At the WC level, Ag₂Br₂HgI₂ in No. 1 shows a volume of 32.9 Å³ per atom.

At the SOGGA11 level, AuIn2 in Fm-3m shows a density of states within about 0.2 eV of the Fermi level of 0.331 states/eV per atom and a mean Fermi velocity of 12.02 10⁵ m/s.